Calculated properties

Ga3AlN2SbP in Cm by PET-OMat-S (machine-learned potential) (remark: doubtful: the cell and its end members may not have kept one structure) → alloy formation enthalpy from the Cmm2 parent compounds Ga<sub>3</sub>AlN<sub>2</sub>P<sub>2</sub> and Ga<sub>3</sub>AlN<sub>2</sub>Sb<sub>2</sub> 86.53 meV/atom